DFT results

| Crystal | Space group | System | Functional | Remark | Isotropic component of the phosphorus-31 hyperfine tensor [MHz] | b(³¹P) (A∥ = a + 2b) [MHz] |
|---|---|---|---|---|---|---|
| zinc-blende GaP | No. 216 | Mg_Ga-V_P associate, charge -3, spin 1/2, about Cs symmetry, nucleus: P with 4 Ga at 2.35 to 2.51 Å, 2.51 Å from the atom with the most spin, mean of 2 alike | PBEsol on HSE06 geometries | the isotropic part lacks core polarization; in a test radical the isotropic part was over 25% off the all-electron value | 224 | 21.6 |